Task: estimate the transition-state theory on HSE06-D3(BJ)//r2SCAN+rVV10 result for the reaction N-H* + SiH2Me2 → N-SiHMe2* + H2 (first ligand exchange) on β-Si3N4(0001) with 6.0 NH2 and 6.0 NH per nm² (1.50 nm² cell) (remark: r2SCAN+rVV10 missed its lab check on barriers).
Answer: log10 of the rate constant (s⁻¹) for reaction from the adsorbed state at 300 °C 0.0 and log10 of the rate constant (s⁻¹) for reaction from the adsorbed state at 400 °C 1.8

Q: What does transition-state theory on HSE06-D3(BJ)//r2SCAN+rVV10 give for the reaction O-SiH2(NHtBu)* + iPrOH → O-SiH2(OiPr)* + tBuNH2 (co-reactant's ligand exchange; following O-H* + SiH2(NHtBu)2 → O-SiH2(NHtBu)* + tBuNH2; the grafted Si is bonded to one O of the surface) on hydroxylated α-cristobalite SiO$_{2}$(101) (single silanols, 4.9 OH/nm²) (lateral cell size 1.63 nm²) (remark: r2SCAN+rVV10 missed its lab check on barriers; a higher saddle may lie on the way)?
A: The log10 of the rate constant (s⁻¹) for reaction from the adsorbed state at 100 °C is 1.3, the log10 of the rate constant (s⁻¹) for reaction from the adsorbed state at 200 °C is 3.6, the log10 of the rate constant (s⁻¹) for reaction from the adsorbed state at 300 °C is 5.0 and the log10 of the rate constant (s⁻¹) for reaction from the adsorbed state at 400 °C is 6.1.

Q: What does transition-state theory on rev-vdW-DF2//r2SCAN+rVV10 give for the etch step (*Ge)2(*GeH)Ge(SH) + H2O(g) + H2O(g) → (*Ge)2Ge(OH)(SH) + *GeH2 + H2O(g) (H2O breaking the Ge-Ge dimer bond, with a second H2O as the proton's relay) on Ge(100)-(2×1), with one SH and one H on each dimer, and every SH on the same side of the row (at a site where one Ge atom starts bonded to S at 2.26, Ge at 2.45, Ge at 2.46, Ge at 2.50 Å, 1.28 nm² cell) (remark: r2SCAN+rVV10 missed its lab check on barriers; this method's largest rise lies between other states)?
A: The log10 of the rate constant (s⁻¹) from the adsorbed state at 25 °C is -8.1, the log10 of the rate constant (s⁻¹) from the adsorbed state at 250 °C is 0.4 and the log10 of the rate constant (s⁻¹) from the adsorbed state at 600 °C is 4.9.